DFT results

[DFT-r2SCAN] 1T-tantalum disulfide, point defect Y_Ta, 1 of 9 replaced: density of states within about 0.4 eV of the Fermi level = 0.435 states/eV per atom
[AM05] Ti3In(110) slab (space group Fm-3m, #225), t_film = 6.9 Å (remark: doubtful: it includes the strain energy of another functional's geometry): surface energy = 1.86 J/m²